Simulation summary

At the vdW-DF-cx level, SnHf₂S₂Se₄ [P3m1] (uniaxial [112̄0] strain of +1%) shows a computed minimum direct energy gap of 1.274 eV.
At the DFT (PBEsol) level, PbZrSr₂O₆ [P2₁/c] shows a mean atomic volume of 14.1 Å^3/atom.
At the DFT (r2SCAN) level, Cd3MgS2Te2 [P3m1] (at 6 GPa) (remark: without LO-TO splitting) shows a highest Γ-point phonon frequency of 412 1/cm.
According to DFT (r2SCAN), Al₂MgTe₄ [I422] has a mean atomic volume of 30.4 Å^3/atom.
At the hybrid DFT (HSE06) level, ZnAgNaSiTe₄ [I4̄] shows an E_f of -0.45 eV/atom.
At the DFT (LDA) level, Ca4NBiTe [Cmcm] shows a mean atomic volume of 25.0 Å^3/atom.
According to DSH, AgP₂ [P2₁/c] ((100) biaxial strain, ε = -1%) has a computed minimum direct energy gap of 1.285 eV.
According to PET-OMAD-S (machine-learned potential), ordered Ge₀.₅Si₀.₅O₂ [Cmmm] (at p = 4 GPa) has a mean atomic volume of 8.5 Å^3/atom.
At the AM05 level, Pt₂Rb₃KH₄ [P4̄m2] (uniaxial [100] strain of -2.4%) shows a mean atomic volume of 26.2 Å^3/atom.
According to DFT (r2SCAN), La3ScO [Pm-3m] has a ν_H of 0.269, a polycrystalline longitudinal elastic wave velocity v_l of 4.127 km/s, a shear sound speed (polycrystalline) of 2.320 km/s and a Debye temperature Θ_D from the average sound velocity of 256.4 K.
According to hybrid DFT (HSE06), Ag₃Au₂ [C2/m] (remark: without LO-TO splitting) has a highest Γ-point phonon frequency of 144 1/cm.
At the DFT (PBEsol) level, Pt₄MoNb [Pmmm] shows a mean atomic volume of 15.2 Å^3/atom.
According to DFT (r2SCAN), AlGa₂In₂Sb₅ [R3m] (remark: without LO-TO splitting) has a highest Γ-point phonon frequency of 316 1/cm.
According to DFT (PBEsol), CrLaO₄ [I4₁/a] has a mean atomic volume of 13.1 Å^3/atom.
At the DFT (PBEsol) level, CuTiGeSi [P4/nmm] shows a c33 of 211.8 GPa, a c44 of 105.7 GPa, a ν_H of 0.232, a polycrystalline longitudinal elastic wave velocity v_l of 6.374 km/s, a shear sound speed (polycrystalline) of 3.765 km/s and a Debye temperature Θ_D from the average sound velocity of 515.0 K.
At the PBEsol+DMFT level, CuNiLaSi₂ [I4̄m2] shows a largest long-lived d-shell local moment in the paramagnetic state of 0.060 μ_B, a max. instantaneous d moment of 0.981 μ_B and a quasiparticle mass renormalization of 1.112.